Simulation summary

Yb2Ag7 [Cmcm, No. 63] by r2SCAN meta-GGA -> total magnetic moment per atom 0.0 μB per atom
Rb2Zn10P3I13 [Cm, No. 8] by r2SCAN+rVV10 -> total magnetic moment per atom 0.0 μB per atom
BaNiN [P42/mmc] by r2SCAN+rVV10 -> total magnetic moment per atom 0.0 μB per atom
RbGeCl3 [P-3m1] by r2SCAN+rVV10 -> total magnetic moment per atom 0.0 μB per atom
AlGeSe [R-3m, No. 166] by r2SCAN+rVV10 -> total magnetic moment per atom 0.0 μB per atom
K2Si3O7 [R-3m] by r2SCAN meta-GGA -> total magnetic moment per atom 0.0 μB per atom
NaTe [P6_3/mmc, No. 194] by r2SCAN+rVV10 -> total magnetic moment per atom 0.0 μB per atom
MgThN2 [P3m1, No. 156] by r2SCAN meta-GGA -> total magnetic moment per atom 0.0 μB per atom